Task: estimate the r²SCAN result for an excess Ni atom in non-crystalline Zn2SiO4 (charge +3, mean over cells' lowest sites) (remark: this method missed its lab check; a learned potential made the glass).
Answer: distance between Ni and the closest atom 1.85 Å